Calculated properties

Formula	Space group	Case	Theory	Remark	Result
AgCuAl2Te4	I-42m	-	SOGGA	doubtful	mean electronic relative permittivity 10.15; long-wavelength refractive index (mean over directions) 3.186
AsGa₈Sb₇	P2	neutral arsenic-on-gallium antisite defect (AsGa) (site 2 of 4), 32-atom supercell, referenced to the pure elements	PBEsol	-	formation energy 1.43 eV
Mg₄Zn₃O₇ (magnesium zinc oxide)	R3̄m	gold at the zinc position (AuZn) (site 2 of 2), doped with 11.1% gold	PBEsol	-	net spin moment of the cell 1 μB; largest spin moment on one atom 0.434 μB
AuKSSe	I4/m	-	PBEsol	-	hole mass (harmonic mean over directions) 1.854 m_e; energy of mixing from KAuSe2 and KAuS2 in the P4/mbm structure 3.612 meV/atom
Pb2SSe	I41/amd	-	HSE06	-	lattice constant a 6.075 Å; lattice constant c 12.14 Å; density 7.790 g/cm³; mean distance to the nearest neighbour 2.980 Å; shortest distance between two atoms 2.960 Å
CaLa₂Ni₂ intermetallic	Cmmm	-	PBEsol	-	density of states within about 0.2 eV of the Fermi level 0.897 states/eV per atom
Lu₅OSi₃	Fmmm	neutral lutetium vacancy (VLu) (17-fold site), 36-atom supercell, referenced to the pure elements	PBEsol	-	formation energy 2.64 eV
Al₃Ga₂N₄P	I4̄m2	-	HLE16	-	computed widest gap near the Fermi level 0.578 eV; computed gap between filled and empty levels 0.578 eV